orthorhombic LaGaO3 [Pnma], Sc substituting for La, 1 in 8 by GAM (remark: doubtful: it includes the strain energy of another functional's geometry) → substitution energy 1.17 eV
RhAgF6 [R-3], Bi substituting for Ag, 1 in 4 by PBEsol → substitution energy -4.53 eV
Ba2Zn2O2SeTe [P3m1], N substituting for Se, 1 in 4 by r²SCAN+D3(BJ) → substitution energy 4.29 eV
Cd3ZnO4 [Pmn21], Sb substituting for Zn, 1 in 4 by HSE06 (remark: doubtful: it includes the strain energy of another functional's geometry) → substitution energy 1.72 eV
ordered GeSe₀.₅Te₀.₅ [R3m], Bi substituting for Te, 1 out of 7 by PET-OMat-S (machine-learned potential) → substitution energy 1.00 eV
Mn₂CoB₂ [Cmmm], Al substituting for Co, 1 out of 6 by PBEsol → substitution energy -0.42 eV
Zr₂WTi₂C₅ [R3m], Hf substituting for Zr (site 1 of 2), 1 out of 8 by PBEsol → substitution energy -0.22 eV
ordered Mg₀.₂₅Zn₀.₇₅S [P-43m], Bi substituting for S, 1 out of 16 by HSE06 (remark: doubtful: it includes the strain energy of another functional's geometry) → substitution energy 3.98 eV
Y₂CS [R-3m], Si substituting for C, 1 out of 7 by r²SCAN+D3(BJ) → substitution energy 0.84 eV
lutetium tantalate [C2/m], N substituting for O (next to 1 Lu and 2 Ta), 1 out of 24 by PBEsol → substitution energy 5.52 eV
fergusonite gadolinium tantalate [C2/c], Al substituting for Ta, 1 out of 4 by HSE06 (remark: doubtful: it includes the strain energy of another functional's geometry) → substitution energy 6.18 eV
BaMgPdAl [R3m], Pb substituting for Al, 1 in 8 by MS-PBEl (remark: doubtful: it includes the strain energy of another functional's geometry) → substitution energy -0.12 eV
Nb₅Se₄ [I4/m], N substituting for Se, 1 out of 12 by r²SCAN → substitution energy 0.98 eV
Sr₃Al₂Ge₄ [C2/m], Tl substituting for Al, 1 out of 6 by r²SCAN+SOC (remark: doubtful: it includes the strain energy of another functional's geometry) → substitution energy 0.93 eV
NbO [Pm-3m], Ba substituting for Nb, 1 in 12 by GAM (remark: doubtful: it includes the strain energy of another functional's geometry) → substitution energy 3.44 eV
VRh₃Ga₂ [P4/mmm], Cd substituting for Ga, 1 out of 8 by PBEsol → substitution energy 1.37 eV
Ba₂SrTi₃O₉ [Cm], Ca substituting for Ba, 1 out of 4 by PET-MAD-S 1.6 (machine-learned potential) → substitution energy 0.26 eV
Pd3S [Cmcm], Cd substituting for Pd (10-fold site), 1 in 24 by TM (remark: doubtful: it includes the strain energy of another functional's geometry) → substitution energy 0.28 eV
HfZrCN [P3m1], Mo substituting for Hf (next to 6 C), 1 out of 8 by HSE06 → substitution energy 1.72 eV
Ca₂MgAg₃ [P-3m1], Ta substituting for Ca (site 2 of 3), 1 out of 12 by HSE06 → substitution energy 2.50 eV
La₂GeI₂, Br substituting for I in a sheet, 1 out of 14 by PBEsol → substitution energy -0.49 eV
Cs2ScCl5 [P4/mmm], I substituting for Cl (6-fold site), 1 in 20 by HSE06 (remark: doubtful: it includes the strain energy of another functional's geometry) → substitution energy 1.48 eV
Zr₂Pd₂InSb [I-42d], Co substituting for Pd, 1 out of 8 by r²SCAN+rVV10 (remark: doubtful: it includes the strain energy of another functional's geometry) → substitution energy 1.16 eV
Zr3RuRh2 [P-3m1], Hf substituting for Zr (next to 5 Rh and 3 Ru), 1 in 18 by r²SCAN+D3(BJ)+SOC (remark: doubtful: it includes the strain energy of another functional's geometry) → substitution energy -0.19 eV